| Compound | Space group | System | Functional | Vacuum work function [eV] |
|---|---|---|---|---|
| La6 Si1 Sn2 | Amm2, orthorhombic | (011) slab, outermost layer La, subsurface La and Si | DFT (r2SCAN) | 2.73 |
| hexagonal Co$_3$N | - | (0001) slab, outermost layer 3 Co, subsurface N | DFT (r2SCAN) | 4.68 |
| ε-Au$_3$In | - | (001) slab, outermost layer AuIn, subsurface 2 Au | DFT (r2SCAN) | 4.62 |
| Mn3Si | Pmmn | (001) surface, ending in 2 Mn over Si | DFT (r2SCAN) | 4.19 |
| B2 Ga1 Ir5 Mg2 | P4/mbm, tetragonal | (210) slab, outermost layer Mg, subsurface IrGa (out of Ir$_3$Ga) and Mg | DFT (r2SCAN) | 4.44 |
| ZrGa2 | Cmmm | (110) surface, ending in half a plane of Ga over Ga and Zr | DFT (r2SCAN) | 4.53 |
| Bi1 O6 Pt1 Te1 | P$\bar{3}$1c, trigonal | (10$\bar{1}$3) slab, outermost layer O, subsurface PtO$_2$ | DFT (r2SCAN) | 5.61 |
| Ba2La3Si7 | P-62m | (11-20) surface, ending in Si over Si and 2 La | DFT (r2SCAN) | 3.82 |
| B2 Nb3 Ru5 | P4/mbm, tetragonal | (110) slab, outermost layer a half-occupied layer of Ru, subsurface Nb$_2$Ru$_2$B$_2$ | DFT (r2SCAN) | 4.14 |
| Ge2 La1 Mg1 Pt1 | I$\bar{4}$m2, tetragonal | (101) slab, outermost layer La, subsurface Pt | DFT (r2SCAN) | 2.25 |
| Co2 Ge2 La1 | I4/mmm, tetragonal | (101) slab, outermost layer Ge, subsurface Co | DFT (r2SCAN) | 4.66 |
| Mg1 Rh3 | Imm2, orthorhombic | (101) slab, outermost layer MgRh, subsurface 2 Rh | DFT (r2SCAN) | 4.14 |